Ag3 Au12 Mn1 [P4/mmm], neutral Vac(Au) defect (site 2 of 5), vs. pure elements, 32 atoms/cell by r2SCAN meta-GGA -> formation energy 0.7 eV